ZrCpCl3 adsorbed on Al-terminated D023-ZrAl3(110) | r2SCAN+rVV10//rev-vdW-DF2 (remark: the same calculation in rev-vdW-DF2 missed its lab check on binding energies) | harmonic ΔG_ads at 200 °C, 10 Pa: -0.27 eV | harmonic ΔG_ads at 300 °C, 10 Pa: 0.02 eV | harmonic ΔG_ads at 400 °C, 10 Pa: 0.31 eV
Al(Me-amd)I2/NiAl(110) (Al/Ni termination), Me-amd: N,N'-dimethylacetamidinate | optB88-vdW//rev-vdW-DF2 (remark: the same calculation in rev-vdW-DF2 missed its lab check on binding energies; some starts fell apart, so it may be short-lived) | harmonic ΔG_ads at 200 °C, 10 Pa: -0.18 eV | harmonic ΔG_ads at 300 °C, 10 Pa: 0.16 eV
AlH2(iPr-amd) adsorbed on Al-terminated Ni2Al3(10-11), iPr-amd: N,N'-diisopropylacetamidinate | optB88-vdW//rev-vdW-DF2 (remark: the same calculation in rev-vdW-DF2 missed its lab check on binding energies) | harmonic ΔG_ads at 200 °C, 10 Pa: -0.62 eV | harmonic ΔG_ads at 300 °C, 10 Pa: -0.28 eV | harmonic ΔG_ads at 400 °C, 10 Pa: 0.06 eV
Al(N(CH3)2)3 adsorbed on Al/Cu-terminated θ-CuAl2(101) | optB88-vdW//rev-vdW-DF2 (remark: the same calculation in rev-vdW-DF2 missed its lab check on binding energies) | harmonic ΔG_ads at 200 °C, 10 Pa: -1.01 eV | harmonic ΔG_ads at 300 °C, 10 Pa: -0.71 eV | harmonic ΔG_ads at 400 °C, 10 Pa: -0.42 eV
AlH2Cp adsorbed on Al/Cu-terminated η2-CuAl(001) (axes b < c < a) | RPBE//rev-vdW-DF2 (remark: the same calculation in rev-vdW-DF2 missed its lab check on binding energies) | harmonic ΔG_ads at 200 °C, 10 Pa: 0.06 eV | harmonic ΔG_ads at 300 °C, 10 Pa: 0.33 eV | harmonic ΔG_ads at 400 °C, 10 Pa: 0.60 eV